Calculated properties

r²SCAN gives melilite-type Ba2CuGe2O7 an energy of formation of -2.18 eV per atom.